DFT results

CdN6 [#5], uniaxially strained by -2.4% along [100] by r²SCAN (remark: without LO-TO splitting) → ω_max(Γ) 2189 1/cm
GaSb4P2As3 [#119] by LDA → lowest Γ-point phonon frequency excluding acoustic modes (imaginary reported as negative) -36.81 1/cm
ScHfTi2O4 [P2/m] by PBEsol → lowest Γ-point phonon frequency excluding acoustic modes (imaginary reported as negative) -287.3 1/cm
GaSc2N3 [#71], (001)-plane biaxial strain: +2.4% by SG4 → volume per atom 11.0 Å³/atom
Hf5Mo [Cmmm], on the lattice of Ta5Mo by WC → average DOS within approximately ±0.2 eV of the Fermi level 1.143 states/eV per atom
La2GaAl2Ge [P-6m2], +1% biaxial strain in the (0001) plane, other dimensions held by SevenNet-0 (machine-learned potential) → lowest Γ-point phonon frequency excluding acoustic modes (imaginary reported as negative) 50.11 1/cm
SnZrHfBa3O9 [#156] by r²SCAN → lowest Γ-point phonon frequency excluding acoustic modes (imaginary reported as negative) 94.01 1/cm, average high-frequency dielectric constant 4.302, long-wavelength index of refraction (isotropic average) 2.074, linear birefringence (e-ray index minus o-ray index) -0.002
TlCaSCl [#160] by optPBE-vdW → harmonic average of the effective mass of holes over crystal directions 0.759 m0
ThLi2GeSe4 [#10], with the lattice vectors of Li2ThSnSe4 by HSE06 → calculated minimum direct band gap 2.277 eV
ordered In0.6Al0.4P0.6Sb0.4 [#160], with the lattice vectors of In3Al2P3As2 by LDA → calculated energy band gap 0.00 eV
ordered PbSi0.5Ge0.5C [#156] by PBEsol → elastic modulus C33 91.59 GPa, elastic modulus C44 6.77 GPa, maximum phonon frequency at Γ (simulation cell) 692.7 1/cm, Hill-averaged Poisson ratio 0.323
ordered Ga0.4Al0.6P [#160], pressurized to 1 GPa by LDA → calculated energy band gap 1.30 eV
MoY2O6 [#121] by HSE06 → calculated energy band gap 5.14 eV
CuPd2Sn [#225] by PBEsol → volume per atom 15.1 Å³/atom
ordered Cd0.5Zn0.5S [#31] by HSE06 → calculated energy band gap 2.51 eV
ordered In0.375Ga0.625Se0.625S0.375 [#156], (0001)-plane biaxial strain: -0.75% by r²SCAN+D3(BJ) → calculated energy band gap 1.43 eV
Al7Cu [#123] by PBEsol → lowest Γ-point phonon frequency excluding acoustic modes (imaginary reported as negative) 84.91 1/cm
AuRhTi4 [#123] by PBEsol → volume per atom 15.7 Å³/atom
TiWAu [P-3m1] by LDA → E_form -0.12 eV atom⁻¹
ordered K0.5Na0.5TaO3 [#225], (001)-plane biaxial strain: -4.5% by r²SCAN → E_strained − E_unstrained 99.11 meV/atom, mean in-plane stress (negative in compression) -30.94 GPa
wurtzite GaN [P63mc] by HSE06 → calculated energy band gap 3.20 eV; vs experimental value: band gap = 3.44 eV (hexagonal, 298 K)
Sr4GeSe5 [I4] by HSE06 → crystal density 4.573 g/cm3, average nearest-neighbor distance 2.937 angstrom, a 9.763 angstrom, unit cell dimension c 6.232 angstrom, average of the 6 shortest interatomic distances from the Sr site 3.117 angstrom
ordered Au2AgZn0.5Cd0.5 [#139] by r²SCAN → average DOS within approximately ±0.2 eV of the Fermi level 0.271 states/eV per atom
Ag4CaP2 [#65], (001)-plane biaxial strain: -0.8% by r²SCAN → maximum first-shell bond length around silver 2.931 angstrom, εzz (z normal to the (001) plane) 0.831 %
HfTe2 (hafnium ditelluride) [#186], (0001)-plane biaxial strain: -2% by rev-vdW-DF2 → volume per atom 29.6 Å³/atom
BiInPt2Ti2 [#122] by PBEsol → elastic modulus C33 188.7 GPa, elastic modulus C44 53.63 GPa, maximum phonon frequency at Γ (simulation cell) 249.6 1/cm, Hill-averaged Poisson ratio 0.342, longitudinal acoustic velocity (polycrystalline average) 4.244 km s⁻¹, shear sound speed (polycrystalline) 2.081 km s⁻¹
LuCsTeSe [#160] by PBEsol (remark: doubtful) → harmonic average of the effective mass of holes over crystal directions 0.370 m0
ScKSe2 [#166] by PET-OMAD-S (machine-learned potential) → E_form -1.63 eV atom⁻¹
BaRhZn2 [R3m] by PBEsol → direction-averaged ρλ 21.57 10⁻¹⁶ Ω m², resistivity–mean free path product in the basal plane 17.72 10⁻¹⁶ Ω m², (ρλ)_c 38.12 10⁻¹⁶ Ω m², Hill-averaged Poisson ratio 0.345, longitudinal acoustic velocity (polycrystalline average) 3.503 km s⁻¹, shear sound speed (polycrystalline) 1.702 km s⁻¹
ZnAu2GeTe4 [#82] by r²SCAN+D3(BJ) (remark: doubtful: it includes the strain energy of another functional's geometry) → E_form -0.14 eV atom⁻¹
BaCaZnSb2 [Cmc21] by PBEsol (remark: without LO-TO splitting) → ω_max(Γ) 227 1/cm
Ga2S3 [Cmc21] by HSE06+D3(BJ) → calculated energy band gap 2.64 eV; vs experimental value: Ga2S3 (Cc): band gap = 2.8 eV